Calculated properties

When monoclinic GdInBr6 (C2) is calculated with r2SCAN+rVV10, the bulk modulus is 13 GPa.
We ran r²SCAN on In6S7 (P21/m) and found that its total magnetic moment per atom is 0.00 μB/atom.
When rhombohedral HfMo2O8 (R-3) is calculated with r²SCAN, the density ρ is 3.95 g/cc, the energy above the lowest-energy combination of other phases is 55 meV per atom and the crystal binding energy relative to isolated atoms is 6.16 eV atom⁻¹.
When α-Bi2O3 (P21/c) is calculated with PBEsol, the density ρ is 9.51 g/cc and the energy above the lowest-energy combination of other phases is -56 meV per atom. Experiment gives it a density of 9.371 g/cm³ (α (bismite), 298 K, X-ray density).
We ran r²SCAN on tetragonal MnGe2O6 (P4_2/mnm) and found that its atomic volume is 9.3 Å³/atom.
When La3GeTe2 (Fddd) is calculated with r2SCAN+rVV10, the bulk modulus is 59 GPa.
We ran r²SCAN on Ni13Ir3 (Amm2) and found that its rigidity modulus is 108 GPa and its Young modulus is 280 GPa.
We ran r2SCAN+U on orthorhombic V4SiO6 (Pnma) and found that its atomic volume is 9.8 Å³/atom.
When monoclinic NaBiS2 (C2/m) is calculated with r2SCAN+rVV10, the density ρ is 5.30 g/cc, the energy above the lowest-energy combination of other phases is 12 meV per atom and the crystal binding energy relative to isolated atoms is 3.34 eV atom⁻¹.
When monoclinic Sr11PdTa8O32 (P2) is calculated with HSE06, the calculated band gap including spin-orbit coupling is 3.27 eV, the density ρ is 6.40 g/cc and the energy above the lowest-energy combination of other phases is 95 meV per atom.
When α-NaAlO2 is calculated with r²SCAN, the density ρ is 3.64 g/cc, the energy above the lowest-energy combination of other phases is 25 meV per atom and the crystal binding energy relative to isolated atoms is 5.38 eV atom⁻¹. Measurements on it find a density of 3.61 g/cm³ (α-NaFeO2 type, high-pressure form, synthesised at 110 kbar and 900 C).
We ran derived from HSE06, and from the study of self-trapping (r2SCAN, with the carrier's self-interaction removed), with any spin-orbit correction on BaZnO2 (P3121) and found that its calculated bandgap with any SOC correction, minus the depth of the hole polaron level is 3.12 eV.
We ran HSE06 on monoclinic Cd2CoTeO6 (P2_1/c) and found that its calculated direct gap Eg^dir is 2.16 eV.
When substitutional germanium on the arsenic site (GeAs) in hexagonal AlAs (P6_3mc) is calculated with the study of a defect (r2SCAN+rVV10, against HSE06's band edges, with one trapped carrier's self-interaction removed), the defect formation energy at mid-gap under the most favorable growth conditions is 0.45 eV.
We ran RPBE on the orthorhombic CoPd(041) surface (Cmcm) and found that its vacuum work function is 4.61 eV.
We ran r2SCAN+rVV10 on the (100) surface of Tb5Ag2Sb (I4/mcm) and found that its surface formation energy is 1.23 J/m2.